When C5Ta3Ti2 (C2/m) (uniaxial strain ∥ [010]: -1.5%) is calculated with AM05, the calculated band gap is 0.00 eV.